DFT-PBE predicts that the (11-20) facet of CdSnTe2 (R-3m, No. 166) (thickness t = 8.9 Å) has an ionization potential of 4.60 eV.
DFT (r2SCAN) gives a Zn_Pt center in PtPdSi2 (Pmc21, No. 26) (12.5% Zn doping) a unit-cell edge length a of 3.537 Å, a b-axis length of 6.049 Å, a cell length c of 5.592 Å, an average distance from the dopant site to its 10 nearest neighbors of 2.664 Å and a change in average atomic volume of 0.013 %.
DFT-PBE predicts that the (10-10) facet of CuNiTe2 (P-3m1, No. 164) (thickness t = 3.6 Å) has a mean nearest-neighbor separation of 2.622 Å, a distance between the top and bottom atomic planes of the slab of 2.100 Å and a min. internuclear distance of 2.609 Å.
DFT (LDA) predicts that a neutral V_Se center (next to 3 Ti) in TiSnS2Se2 (P3m1, No. 156) (24-atom simulation cell) (remark: doubtful) has a net spin magnetisation per cell of 1.961 μB and a maximum site-projected spin moment of 0.432 μB.
DFT (LDA) predicts that HfGeO4 (Cmmm) has a calculated minimum vertical band gap of 1.574 eV.
PBE+D3(BJ) gives WMo3SeS5Te2 (Pm, No. 6) a V/N of 19.5 Å³/atom.
DFT-PBEsol gives Hf3ZrS4Se4 (P3m1, No. 156) a calculated energy gap of 0.46 eV.
HSE06@PBE gives the (010) facet of Mg3ZnO4 (C2/m, No. 12) (thickness t = 6.0 Å) an electron affinity (EA) of 2.94 eV.
DFT-PBE predicts that the (010) facet of monoclinic ZrO2 (P21/c, No. 14) (thickness t = 7.9 Å) has an ionization potential of 3.73 eV.
RPBE+D3 gives the (010) facet of InAl2As3 (Imm2, No. 44) (thickness t = 6.2 Å) (remark: doubtful: it includes the strain energy of another functional's geometry) an E_surf of 0.93 J m-2.
RPBE gives Pt4NiPd3Si8 (Pm, No. 6) a V/N of 15.2 Å³/atom.
DFT-PBEsol predicts that In5GaAsSb5 (Cm, No. 8) (remark: doubtful: it includes the strain energy of another functional's geometry) has a mixing enthalpy with respect to Cm Ga6AsSb5 and Cm In6AsSb5 of 15.92 meV per atom.
hybrid DFT (HSE06) gives the (11-20) facet of Ca2NH (P-3m1, No. 164) (thickness t = 3.5 Å) an ionization potential of 1.92 eV.
DFT-PBEsol gives a (10-10)-oriented slab of CdSe (about 15 Å thick, with sulfur in place of the outermost selenium) an ionization potential of 5.80 eV.
DFT-PBEsol predicts that a neutral V_O center in cubic perovskite BaMoO3 (Pm-3m, No. 221) (40-atom simulation cell) has a near-Fermi-level density of states (DOS, window half-width ≈ 0.4 eV) of 0.408 states/eV per atom.
B3LYP gives HfZrO4 (P-4m2, No. 115) a calculated max. energy gap near E_F of 6.231 eV and a calculated HOMO-LUMO gap of 6.231 eV.
rev-vdW-DF2 predicts that Ag2Cr3S6Te (P-62m) has a near-Fermi-level density of states (DOS, window half-width ≈ 0.4 eV) of 0.482 states/eV per atom, a spin polarization P close to the Fermi level of 69.31 % and a maximum site-projected spin moment of 0.714 μB.
DFT (r2SCAN) gives a neutral V_Hg center (site 1 of 3) in Cd3Hg3S2Se4 (P3m1, No. 156) (36-atom simulation cell) an average outward breathing displacement of the defect's nearest neighbours of -0.055 Å and a largest atomic shift in the host crystal of 0.239 Å.
DFT-PBE gives the (11-20) facet of CoCu (P-6m2, No. 187) (thickness t = 3.7 Å) a net spin moment of 0.90 μB/atom.
DFT (LDA) gives a neutral In_Na center in NaSrIn3P4 (P-43m, No. 215) (36-atom simulation cell) a calculated HOMO-LUMO gap of 0.000 eV.
optB88-vdW gives a Cl_Se center in a sheet of TiSSe (1 in every 12 substituted) a calculated HOMO-LUMO gap of 0.000 eV.
DFT (r2SCAN) predicts that a neutral F interstitial in wurtzite AlP (P63mc) (36-atom cell) has a largest atomic shift in the host crystal of 0.260 Å.
PET-MAD-S 1.6 (machine-learned potential) gives HfZr5N4 (Pm, No. 6) a B_0 of 147 GPa.
DFT-PBE gives CdPb3Se4 (Pm-3m, No. 221) a D_calc of 7.626 g/cc, a mean nearest-neighbor separation of 3.057 Å, a unit-cell edge length a of 6.114 Å, a mean Pb–neighbor distance (6 nearest neighbors) of 3.057 Å and a mean Cd–neighbor distance (6 nearest neighbors) of 3.057 Å.
DFT-PBEsol predicts that a neutral V_W center (site 2 of 2) in WMoN2 (P3m1, No. 156) (32-atom simulation cell) has an average outward breathing displacement of the defect's nearest neighbours of -0.006 Å and a largest atomic shift in the host crystal of 0.112 Å.
WC predicts that Bi substituting for Mg in MgO (Fm-3m) (1 in 16) (remark: doubtful: the moment doesn't fit the electron count, so bands are partly filled on this k-mesh) has a net spin magnetisation per cell of 0.594 μB and a maximum site-projected spin moment of 0.052 μB.
r²SCAN+rVV10 predicts that the (001) facet of cubic ZrN (thickness t = 11.4 Å) (remark: doubtful: it includes the strain energy of another functional's geometry) has an E_surf of 1.86 J m-2.
MACE-MPA-0+D3(BJ) (machine-learned potential) gives ThS3 (P21/m, No. 11) a ΔE_f of -1.65 eV/atom.
SCAN gives InGa2AlP4 (Amm2, No. 38) an electron band mass of 0.20 m_e.
DFT-PBE predicts that O substituting for N (next to 3 Nb, 2 Ta and 1 Zr) in ZrTa2Nb3N6 (Amm2) (8.33% O) has a near-Fermi-level density of states (DOS, window half-width ≈ 0.4 eV) of 0.255 states/eV per atom.
DFT (LDA) gives the (100) facet of TiPdSi2 (Pmn21, No. 31) (thickness t = 7.8 Å) a work function of 4.67 eV.
DFT-PBE predicts that a neutral H_i center in Ag4Br3Cl (Pm-3m, No. 221) (32-atom simulation cell) has a largest atomic shift in the host crystal of 0.984 Å.